## ordered In₀.₇₅Ga₀.₂₅As in Amm2, orthorhombic, substitutional Ge on the In site (site 2 of 4), substituted fraction x = 1/12
r²SCAN results
remark: doubtful
ΔE_sub: 1.33 eV

## zirconium molybdenum nitride ZrMoN₂ in R-3, rhombohedral, substitutional Sc on the Zr site (site 2 of 2), substituted fraction x = 1/12
GGA-PBEsol results
ΔE_sub: -0.14 eV

## MgPt2Zn2Ga2 in R-3m, Al substituting for Pt, 1 in 8
HSE results
ΔE_sub: 2.38 eV

## cesium mercury iodide Cs₂Hg₃I₈ in P1, triclinic, substitutional Tl on the Cs site, substituted fraction x = 1/4
N12 results
remark: doubtful: it includes the strain energy of another functional's geometry
ΔE_sub: 1.94 eV

## chalcopyrite magnesium silicon arsenide in I-42d, tetragonal, substitutional Sb on the Si site, substituted fraction x = 1/16
DFT-LDA results
remark: doubtful: it includes the strain energy of another functional's geometry
ΔE_sub: 1.58 eV

## Si₇C in Pm, monoclinic, substitutional As on the Si site (site 2 of 7), substituted fraction x = 1/28
r²SCAN results
ΔE_sub: 0.70 eV

## Ba-Ir-Pt compound Ba₆IrPt₂ in R-3, rhombohedral, substitutional Ca on the Ba site, substituted fraction x = 1/24
PET-OMat-S (machine-learned potential) results
ΔE_sub: 0.01 eV

## Pt-Cu compound Pt₇Cu in Fm-3m, cubic, substitutional Mg on the Cu site, substituted fraction x = 1/4
HSE results
remark: doubtful
ΔE_sub: -2.31 eV

## Y3AuAl3Ge2 in P31m, Sr substituting for Y, 1 in 9
r²SCAN results
ΔE_sub: 0.90 eV

## chalcopyrite zinc germanium phosphide in I-42d, tetragonal, substitutional Cu on the Zn site, substituted fraction x = 1/10
BEEF-vdW results
remark: doubtful: it includes the strain energy of another functional's geometry
ΔE_sub: 0.96 eV

## indium arsenide, substitutional Ru on the In site, substituted fraction x = 1/16
SevenNet-l3i5 (machine-learned potential) results
ΔE_sub: 1.34 eV

## Zr2AgS4 in I41/amd, Hf substituting for Zr, 1 in 8
GGA-PBEsol results
ΔE_sub: 0.09 eV

## magnesium zinc telluride MgZn₅Te₆ in P3m1, trigonal, substitutional Sb on the Te site (site 5 of 6), substituted fraction x = 1/18
r²SCAN results
ΔE_sub: 1.72 eV

## magnesium tin zinc oxide Mg₃Sn₂ZnO₆ in Pm, monoclinic, substitutional Se on the O site (next to 1 Mg and 3 Sn), substituted fraction x = 1/24
SevenNet-l3i5+D3(BJ) (machine-learned potential) results
ΔE_sub: 3.29 eV

## 1T-titanium diselenide in P-3m1, trigonal, substitutional Te on the Ti site, substituted fraction x = 1/9
DFT-LDA results
remark: doubtful: it includes the strain energy of another functional's geometry
ΔE_sub: 4.07 eV

## Ga₄NP₂As in Pm, monoclinic, substitutional C on the N site, substituted fraction x = 1/4
r2SCAN+rVV10 results
ΔE_sub: 1.69 eV

## tetragonal tin monoxide, substitutional Ge on the Sn site, substituted fraction x = 1/16
AM05 results
remark: doubtful: it includes the strain energy of another functional's geometry
ΔE_sub: 0.45 eV

## Ca-Ag-Al-Sn compound Ca₂Ag₃AlSn₄ in C222, orthorhombic, substitutional Pb on the Sn site (site 3 of 3), substituted fraction x = 1/12
HSE results
ΔE_sub: 0.43 eV

## zirconium aluminum nitride Zr₃AlN in Cmcm, orthorhombic, substitutional Hf on the Zr site (14-fold site), substituted fraction x = 1/18
HSE results
ΔE_sub: 0.11 eV

## Ag2CdGeS4 in Pmn21, As substituting for S (site 2 of 3), 1 in 16
HSE results
ΔE_sub: 1.70 eV

## tungsten digermanide in I4/mmm, tetragonal, substitutional Ru on the W site, substituted fraction x = 1/9
r²SCAN results
ΔE_sub: 0.01 eV

## Co-Ni compound Co₃Ni₅ in Cmmm, orthorhombic, substitutional Al on the Ni site (site 3 of 3), substituted fraction x = 1/20
MACE-MPA-0 (machine-learned potential) results
ΔE_sub: -0.94 eV

## VSn₄S₃Se₇ in P3m1, trigonal, substitutional Sb on the Sn site (site 2 of 4), substituted fraction x = 1/12
HSE06+D3(BJ) results
remark: doubtful: it includes the strain energy of another functional's geometry
ΔE_sub: 1.29 eV

## Cd₄HgS₃Te₂ in Cm, monoclinic, substitutional Sb on the Te site (site 1 of 2), substituted fraction x = 1/6
OFR2 results
remark: doubtful: it includes the strain energy of another functional's geometry
ΔE_sub: 1.45 eV